Simulation summary

Calculations on the reaction Br* + H* → HBr(g) (recombinative desorption) at two neighbouring top atoms (Ge-Br and Ge-H) on otherwise hydrogen-terminated Si(111) surface (1.15 nm² cell) with rev-vdW-DF2//r2SCAN+rVV10 (remark: not checked against measurements) yield an energy of reaction to the separated products of 2.58 eV, a pre-desorption reaction energy (to adsorbed products) of 2.27 eV and a ΔE_des of the gaseous product of 0.32 eV.